one Cs atom on free-standing monolayer 1H-MoS2 with O in place of both S atoms of one column (at the transition state for passing through) was studied in r2SCAN+rVV10, where its minimum Cs–S distance equals 3.09 Å and its E_def of the sheet equals 8.82 eV.